According to N12, Ta2Pt [I4/mmm] has a C44 of 94.88 GPa.
According to PBEsol, LiZrIrSi [F-43m] has a C44 of 102.4 GPa, a ν (Hill average) of 0.299, a longitudinal wave velocity of the polycrystalline aggregate of 5.520 km/s, a transverse sound velocity vt of the polycrystalline aggregate of 2.954 km/s and a Debye temperature from elastic constants of 402.7 K.
At the MACE-MPA-0 (machine-learned potential) level, SrAg2Cu [R3m] shows a C44 of 14.03 GPa, a ν (Hill average) of 0.320, a longitudinal wave velocity of the polycrystalline aggregate of 3.077 km/s, a transverse sound velocity vt of the polycrystalline aggregate of 1.582 km/s and a Debye temperature from elastic constants of 182.6 K.
At the PET-OMat-S (machine-learned potential) level, TiNiSi4 [R-3m] shows a C44 of 89.73 GPa, a ν (Hill average) of 0.276, a longitudinal wave velocity of the polycrystalline aggregate of 7.124 km/s, a transverse sound velocity vt of the polycrystalline aggregate of 3.966 km/s and a Debye temperature from elastic constants of 535.0 K.
At the r2SCAN level, Au3TaS4 [P-43m] shows a C44 of 13.47 GPa, a ν (Hill average) of 0.286, a longitudinal wave velocity of the polycrystalline aggregate of 2.941 km/s, a transverse sound velocity vt of the polycrystalline aggregate of 1.609 km/s and a Debye temperature from elastic constants of 180.1 K.
According to PBEsol, ordered PbGeSe0.5Te1.5 [R-3m] has a C44 of 54.57 GPa, a ν (Hill average) of 0.225, a longitudinal wave velocity of the polycrystalline aggregate of 3.599 km/s, a transverse sound velocity vt of the polycrystalline aggregate of 2.144 km/s and a Debye temperature from elastic constants of 232.3 K.
At the PET-MAD-S 1.6 (machine-learned potential) level, RbKPtC2 [P3m1] shows a C44 of 6.73 GPa and a ν (Hill average) of 0.311.
According to PET-OMat-S (machine-learned potential), ZrTiMoN3 [P312] has a C44 of 162.2 GPa, a ν (Hill average) of 0.271, a longitudinal wave velocity of the polycrystalline aggregate of 8.007 km/s, a transverse sound velocity vt of the polycrystalline aggregate of 4.491 km/s and a Debye temperature from elastic constants of 673.4 K.
According to PET-OMAD-S (machine-learned potential), ordered Ga0.5Al0.5As0.5Sb0.5 [P3m1] has a C44 of 25.34 GPa, a ν (Hill average) of 0.271, an empirical-model Hv of 4.481 GPa, a longitudinal wave velocity of the polycrystalline aggregate of 4.468 km/s, a transverse sound velocity vt of the polycrystalline aggregate of 2.504 km/s and a Debye temperature from elastic constants of 281.0 K.
At the PET-OMAD-S+D3(BJ) (machine-learned potential) level, ordered Mg0.2Cd0.8S [I-4] shows a C44 of 23.75 GPa, a ν (Hill average) of 0.387, a longitudinal wave velocity of the polycrystalline aggregate of 4.347 km/s, a transverse sound velocity vt of the polycrystalline aggregate of 1.866 km/s and a Debye temperature from elastic constants of 219.0 K.
At the PET-MAD-S 1.6 (machine-learned potential) level, AgCu2PSe4 [I-42m] shows a C44 of 25.80 GPa, a ν (Hill average) of 0.345, a longitudinal wave velocity of the polycrystalline aggregate of 4.000 km/s, a transverse sound velocity vt of the polycrystalline aggregate of 1.944 km/s and a Debye temperature from elastic constants of 232.8 K.
According to SevenNet-l3i5 (machine-learned potential), MgLa2TlN [P4/mmm] has a C44 of 37.25 GPa, a ν (Hill average) of 0.318, a longitudinal wave velocity of the polycrystalline aggregate of 3.870 km/s, a transverse sound velocity vt of the polycrystalline aggregate of 1.998 km/s and a Debye temperature from elastic constants of 231.1 K.
According to PET-MAD-S 1.6 (machine-learned potential), ZrNbGaC [P-6m2] has a C44 of 107.7 GPa, a ν (Hill average) of 0.242, a longitudinal wave velocity of the polycrystalline aggregate of 6.228 km/s, a transverse sound velocity vt of the polycrystalline aggregate of 3.632 km/s and a Debye temperature from elastic constants of 479.5 K.
According to PET-OMAD-S (machine-learned potential), Ga3In2Bi5 [I-4m2] has a C44 of 21.54 GPa, a ν (Hill average) of 0.320, a longitudinal wave velocity of the polycrystalline aggregate of 2.829 km/s, a transverse sound velocity vt of the polycrystalline aggregate of 1.455 km/s and a Debye temperature from elastic constants of 149.6 K.
At the optB88-vdW level, ordered Ba0.5Ca0.5AgAs [P-3m1] shows a C44 of 26.86 GPa, a ν (Hill average) of 0.264, a longitudinal wave velocity of the polycrystalline aggregate of 3.890 km/s, a transverse sound velocity vt of the polycrystalline aggregate of 2.205 km/s and a Debye temperature from elastic constants of 247.7 K.
At the PET-OMat-S (machine-learned potential) level, Al3As2Sb [P31m] shows a C44 of 29.13 GPa, a ν (Hill average) of 0.258, an empirical-model Hv of 5.229 GPa, a longitudinal wave velocity of the polycrystalline aggregate of 5.280 km/s, a transverse sound velocity vt of the polycrystalline aggregate of 3.017 km/s and a Debye temperature from elastic constants of 338.4 K.
According to SevenNet-l3i5 (machine-learned potential), RhCo2Al4 [R-3m] has a C44 of 59.56 GPa, a ν (Hill average) of 0.304, a longitudinal wave velocity of the polycrystalline aggregate of 6.467 km/s, a transverse sound velocity vt of the polycrystalline aggregate of 3.434 km/s and a Debye temperature from elastic constants of 476.4 K.
At the MACE-MPA-0+D3(BJ) (machine-learned potential) level, PdO2 [R-3m] shows a C44 of 17.43 GPa and a ν (Hill average) of 0.269.
At the PET-OMat-S (machine-learned potential) level, RuAu [P4/nmm] shows a C44 of 44.97 GPa, a ν (Hill average) of 0.352, a longitudinal wave velocity of the polycrystalline aggregate of 4.068 km/s, a transverse sound velocity vt of the polycrystalline aggregate of 1.942 km/s and a Debye temperature from elastic constants of 258.4 K.
At the HSE06 level, HfTiMoZn [F-43m] shows a C44 of 45.87 GPa, a ν (Hill average) of 0.367, a longitudinal wave velocity of the polycrystalline aggregate of 4.669 km/s, a transverse sound velocity vt of the polycrystalline aggregate of 2.140 km/s and a Debye temperature from elastic constants of 279.8 K.
At the PBEsol level, Sr2RuN2 [I4/mmm] shows a C44 of 31.34 GPa, a ν (Hill average) of 0.291, a longitudinal wave velocity of the polycrystalline aggregate of 4.725 km/s, a transverse sound velocity vt of the polycrystalline aggregate of 2.566 km/s and a Debye temperature from elastic constants of 321.4 K.
According to PET-MAD-S 1.6 (machine-learned potential), KRhTe2 [R-3m] has a C44 of 21.20 GPa, a ν (Hill average) of 0.270, a longitudinal wave velocity of the polycrystalline aggregate of 3.450 km/s, a transverse sound velocity vt of the polycrystalline aggregate of 1.936 km/s and a Debye temperature from elastic constants of 211.4 K.
According to MACE-MPA-0 (machine-learned potential), NbPd2Zn [I4/mmm] has a C44 of 77.01 GPa, a highest zone-center phonon frequency of the computed cell of 219.7 cm-1 and a ν (Hill average) of 0.350.
At the MACE-MPA-0 (machine-learned potential) level, BaNbAuAs2 [I-4m2] shows a C44 of 13.19 GPa, a ν (Hill average) of 0.342, a longitudinal wave velocity of the polycrystalline aggregate of 3.359 km/s, a transverse sound velocity vt of the polycrystalline aggregate of 1.648 km/s and a Debye temperature from elastic constants of 189.7 K.